Simulation summary

Task: estimate the DFT-PBEsol result for orthorhombic AlGa2N3 in Cmc21.
Answer: shear modulus (Hill average) 110.7 GPa, Young's modulus (Hill average) 278.7 GPa, energy of mixing from AlN and GaN in the P63mc structure 2.373 meV/atom, Poisson's ratio (Hill average) 0.259, Vickers hardness (empirical estimate) 16.71 GPa and longitudinal speed of sound in a polycrystal 8.082 km/s

Q: What does PET-MAD-S 1.6+D3(BJ) (machine-learned potential) give for monoclinic YSc2Al3N6 in P2/m?
A: The shear modulus (Hill average) is 144.8 GPa, the Young's modulus (Hill average) is 343.2 GPa, the highest zone-centre vibration of the computed cell is 769.2 cm⁻¹, the Poisson's ratio (Hill average) is 0.185, the longitudinal speed of sound in a polycrystal is 9.215 km/s and the transverse speed of sound in a polycrystal is 5.729 km/s.